Ti3Sn2C2 (P-3m1); DFT-r2SCAN; net spin moment 0.00 Bohr magnetons per atom
HInSe4Si (P2, #3); r²SCAN+rVV10; mean atomic volume 24.6 Å3/atom
Zn2ScInS4 (R-3m); r²SCAN+rVV10; mean atomic volume 21.2 Å3/atom
Rb2Na2BaSb2 (R-3m); r²SCAN+rVV10; net spin moment 0.00 Bohr magnetons per atom
CsBa2Nb3O10 (P4/mmm); DFT-r2SCAN; static k value 131.5
GeHf3O8 (P1, #1); DFT-r2SCAN; ε_inf 4.45; lowest zone-center optical phonon frequency 80 cm-1; highest optical phonon frequency for q → 0 including the nonanalytic term 801 cm-1; average polar-mode frequency ⟨ω⟩ 241 cm-1
CuSSe (Pmn21, #31); DFT-r2SCAN; width of the photon-energy range with indefinite permittivity 0.00 eV; chroma C* 15; L* colour parameter 53; red–green coordinate a* 3; colour coordinate b* -15; smallest principal value of ħω_p 4.18 eV
CuSc2Zn3 (R-3m, #166); DFT-r2SCAN; mean atomic volume 16.1 Å3/atom
tetragonal GeP; r²SCAN, from the optical spectrum; plasma frequency of the conduction electrons 8.24 eV
LiBeSi (P4/nmm); DFT-PBE; D_calc 1.80 g/cm^3; energy relative to competing phases 109 meV atom⁻¹; cohesive energy (E_coh) 3.33 eV atom⁻¹; DOS(E_F) 0.26 per eV per atom
MgNb2Ni3P3 (Pnma, #62); a learned potential, quasi-harmonic to first order, on a structure that the potential relaxed and DFT didn't; direction-averaged linear CTE at 300 K (MLIP) 9.7 ×10⁻⁶ K⁻¹; MLIP-predicted mean CLTE, 300 K to 1000 K 10.5 ×10⁻⁶ K⁻¹; Grüneisen parameter γ at 300 K (MLIP) 1.96; (∂P/∂T)_V at 300 K from a machine-learned interatomic potential 5.53 MPa/K; a-axis CTE at 300 K (MLIP) 9.6 ×10⁻⁶ K⁻¹; linear thermal expansion coefficient along the b axis at 300 K from a machine-learned potential 10.1 ×10⁻⁶ K⁻¹
K3S4Sb (Cmc21, #36); DFT-r2SCAN; D_calc 2.59 g/cm^3; energy relative to competing phases -42 meV atom⁻¹; cohesive energy (E_coh) 3.19 eV atom⁻¹
Sc2Cu (I4/mmm); r²SCAN+rVV10; D_calc 4.35 g/cm^3; energy relative to competing phases 63 meV atom⁻¹; cohesive energy (E_coh) 4.32 eV atom⁻¹; DOS(E_F) 0.56 per eV per atom
tetragonal MnCuAs (P4/nmm); DFT-r2SCAN; D_calc 7.09 g/cm^3; energy relative to competing phases 54 meV atom⁻¹; cohesive energy (E_coh) 3.57 eV atom⁻¹; DOS(E_F) 0.13 per eV per atom
CdK4Sb2 (R-3m, #166); DFT-HSE06; calculated lowest direct bandgap 1.46 eV
K3Ni2P2 (C2/m); r²SCAN+rVV10; D_calc 3.01 g/cm^3; energy relative to competing phases 6 meV atom⁻¹; cohesive energy (E_coh) 3.26 eV atom⁻¹; DOS(E_F) 0.26 per eV per atom
W2PSe4Cl3 (R3); r²SCAN+rVV10 with independent particles and HSE06's gap; high-frequency dielectric constant ε_∞ in the independent-particle approximation 7.37; polarization anisotropy of the absorption onset 1.05 eV; theoretical maximum solar cell efficiency for a film 500 nm thick 21.9 %; absorption coefficient at 589 nm 8.67 per μm
InZr (P4/mmm, #123); DFT-r2SCAN; D_calc 7.80 g/cm^3; DOS(E_F) 0.57 per eV per atom
NbS2Cl2 (C2/m); DFT-HSE06; calculated electronic band gap 2.40 eV; vs measured: band gap = 1.89 eV (single crystal, 298 K, indirect, optical absorption)
Ag5KSe (Cmcm, #63); r²SCAN+rVV10; charge-current spin polarization P_j (majority spin positive) 0.0 %; rms Fermi velocity 8.85 10⁵ m/s; lowest plasma frequency ω_p along any direction 0.88 eV; ρ × λ 34.9 10⁻¹⁶ Ω m²; ρλ figure of merit along the optimum axis 23.1 10⁻¹⁶ Ω m²; ρλ along the worst axis 238.9 10⁻¹⁶ Ω m²
Ga3SbP2 (Imm2); DD-r²SCANH with spin-orbit coupling; energy by which the lowest direct gap exceeds the band gap with the DD-r2SCANH functional 0.05 eV
NZr2 (I41/amd, #141); DFT-r2SCAN; intrinsic resistivity at 300 K 46.2 micro-ohm cm
Co3Li4O9Ti2 (C2/m, #12); r²SCAN+U; mean atomic volume 9.0 Å3/atom
Ag3CsO2 (P-3m1, #164); DFT-HSE06; calculated lowest direct bandgap 2.72 eV
Au3K2Sb2Tl (R3m, #160); DFT-PBEsol; D_calc 8.27 g/cm^3
AlF6Na3 (P-31m, #162), spin polarisation off; r²SCAN+rVV10; formation enthalpy -3.36 eV atom⁻¹; vs measured: AlF6Na3 (cryolite, P21/c): formation enthalpy = -3318 kJ/mol (298 K)
BaNi2P2 (I4/mmm, #139); DFT-r2SCAN; charge-current spin polarization P_j (majority spin positive) 0.0 %; lowest plasma frequency ω_p along any direction 3.07 eV; largest principal plasma frequency 5.67 eV; ρ × λ 10.7 10⁻¹⁶ Ω m²; ρλ figure of merit along the optimum axis 8.2 10⁻¹⁶ Ω m²; ρλ along the worst axis 27.1 10⁻¹⁶ Ω m²
CCuSc3 (R-3c, #167); r²SCAN+rVV10; formation enthalpy -0.41 eV atom⁻¹
Na3O4P (Pnma, #62); DFT-r2SCAN; ε_inf 2.24; frequency of the lowest-lying optical mode 57 cm-1; highest optical phonon frequency for q → 0 including the nonanalytic term 1132 cm-1; inverse effective dielectric constant (1/ε_∞ − 1/ε_0) 0.303
LaBiPo (P4/nmm); r²SCAN+rVV10; net spin moment 0.00 Bohr magnetons per atom
wurtzite MgTe (P63mc, #186); r²SCAN+rVV10; DOS effective mass of electrons m_de 0.19 m_0; smallest principal value of the conduction-band effective mass tensor 0.19 m_0; maximum directional electron effective mass 0.21 m_0; energy separation to the next conduction band at the CBM 0.43 eV; valence-band DOS effective mass 2.82 m_0; smallest principal effective mass of holes 1.24 m_0
Li5MgSn2 (I-42d, #122); DFT-r2SCAN; formation enthalpy -0.42 eV atom⁻¹